Computed values

Formula & Space group & System & Functional & Remark & Result \\
\hline
non-crystalline In–Ga–Zn oxide with [In]:[Ga]:[Zn] = 1:3:6 & - & O atom (bonded to 1 In and 2 Ga; 3.32 Å from the defect) at interstitial H (charge +1; as a hydroxyl; nearest metals Ga at 2.3 Å, Zn at 2.5 Å, In at 2.6 Å, In at 2.9 Å and Ga at 2.9 Å) & r2SCAN & such values missed their lab check; a learned potential made the glass & ¹⁷O quadrupolar coupling constant C_Q 5.15 MHz; asymmetry parameter η of the electric field gradient tensor 0.67 \\
a-TiO$_{2}$ (4.1 OH/nm²) & - & reaction [C4H9S]* + Ti(NMe2)4 → NMe2* + [C4H9S]Ti(NMe2)3 (Ti(NMe2)4 = tetrakis(dimethylamido)titanium) at a full inhibitor layer of butanethiol (bound by BuSH + OH* → C4H9S* + H2O; 2.7 per nm²), 1.46 nm² cell & r²SCAN+rVV10 & not checked against measurements; in the adsorbed product the ligand only bridges to the surface; one patch of a glass that a learned potential made & adsorbed-product state energy with respect to the isolated reactants -1.52 eV \\
the reaction RhH(PF3)4(g) + AlI3(g) + H2(g) → RhAl(s) + 4 PF3(g) + 3 HI(g) & - & - & optB88-vdW//rev-vdW-DF2 & this method missed its lab check, putting depositions too far uphill & ΔE$_{rxn}$ (electronic) 2.64 eV; thermodynamic driving force as ΔG of reaction at 200 °C, each gas at 1 bar -0.54 eV; thermodynamic driving force as ΔG of reaction at 300 °C, each gas at 1 bar -1.13 eV; thermodynamic driving force as ΔG of reaction at 400 °C, each gas at 1 bar -1.71 eV \\
Si$_{3}$Ge in the P-4m2 structure with 0.694% substitution of Si by As (2.5×10²⁰ cm⁻³) & - & ordered alloy, periodic array of neutral dopants, site beside 2 Si and 2 Ge, at the undoped r2SCAN lattice, site symmetry mm2, no spin-orbit coupling & TASK on r²SCAN geometries & not checked against measurements; another form is close in energy, and other methods may prefer it & free-electron-to-donor ratio n/N$_{D}$ 1 \\
α-cristobalite SiO$_{2}$(101) surface with 2.4 OSi(CH3)3 and 2.4 OH groups per nm² & - & Cl atom (in Cl3Hf; bonded to Hf; one of 3 alike) of the adsorbed product of the step O-H* + HfCl4 → O-HfCl3* + HCl, coverage 0.61 per nm² & PBEsol ΔSCF on r²SCAN+rVV10 geometries & not checked against measurements; one of several forms of this termination; the product may have lower forms & Cl 2p3/2 binding energy shift relative to Cl bonded to Hf in gas-phase HfCl$_{4}$ -1.65 eV \\
reaction Co(CH2CHCH2)(CO)3(g) + Al(C2H5)3(g) → CoAl(s) + 9/2 C2H4(g) + 3 CO(g) + H2(g) & - & - & optB88-vdW//rev-vdW-DF2 & this method missed its lab check, putting depositions too far uphill & ΔE$_{rxn}$ (electronic) 4.16 eV; thermodynamic driving force as ΔG of reaction at 200 °C, each gas at 1 bar -0.60 eV; thermodynamic driving force as ΔG of reaction at 300 °C, each gas at 1 bar -1.47 eV; thermodynamic driving force as ΔG of reaction at 400 °C, each gas at 1 bar -2.33 eV \\
the gas-phase dissociative electron attachment e⁻ + SiCpF3 → SiF3 + Cp⁻ & - & - & PBE0-D3(BJ)//ωB97X-D3(BJ) & not checked against measurements & E$_{th}$ (thermochemical, 0 K) 1.62 eV \\
CuAl2 & I4/mcm & free-standing 1.98 nm thick (110) film, 19 atomic layers, both faces Al-terminated and cut 0.77 Å above the next Cu layer, 300 K, current along [1-1-1] & PBEsol on rescaled r²SCAN geometries & not checked against measurements & ballistic conductance per unit width for a Fermi level shift of -0.2 eV 22.4 G₀/nm; ballistic conductance per unit width for a Fermi level shift of -0.1 eV 22.5 G₀/nm; ballistic conductance per unit width for a Fermi level shift of +0.1 eV 22.9 G₀/nm; ballistic conductance per unit width for a Fermi level shift of +0.2 eV 21.9 G₀/nm \\